Re3Mn3In2C2 [P-4m2], -1.5% biaxial strain in the (001) plane | SCAN (remark: not the ground state) | net magnetic moment μ 0.89 μB/atom
Co2ZrSi6 [#164], +1% isotropic strain within the (11-20) plane | DFT-PBE | DOS within ~0.2 eV of EF 0.304 states/eV per atom | strain energy 2.344 meV atom⁻¹ | direction-averaged in-plane stress σip (positive for tension) 2.599 GPa
ZnCdHgSe3 [#156] | r2SCAN+SOC | volume 26.8 Å3/atom
Ge5Si9 [#160], uniaxial strain ε = -1.5% along [0001] | DFT (LDA) | volume 20.5 Å3/atom
Ni2PAsS2 [#4], +2% isotropic strain within the (001) plane | DFT-PBE | DOS within ~0.4 eV of EF 0.517 states/eV per atom | strain energy 7.932 meV atom⁻¹ | direction-averaged in-plane stress σip (positive for tension) 4.156 GPa
hafnium diselenide, isolated sheet | HSE06@PBE | electron affinity χ 4.60 eV
RuCoNiGe6 [#156], shear strain of +1.8% between the [1-100] and [0001] directions | DFT-r2SCAN | DOS within ~0.2 eV of EF 0.405 states/eV per atom
Ti3Mo3C4Si2 [#156], -0.8% isotropic strain within the (0001) plane | DFT-PBE | DOS within ~0.4 eV of EF 0.495 states/eV per atom
In3GaTeSe3 [#8], uniaxial strain ε = +2% along [001] | optB86b-vdW (remark: doubtful: the gap is so narrow that the bands may be crossed or inverted) | calculated smallest direct gap 0.103 eV
FeCoB2 [P21/m] | DFT-PBEsol | ΔEf -0.45 eV/atom
ZnZr2NiIn [Cmmm], at 5 GPa | DFT (LDA) | DOS within ~0.2 eV of EF 0.572 states/eV per atom
Pb2ZrSnO6 [I4/m], at 4 GPa | DFT-PBEsol | electron effective mass 0.30 m0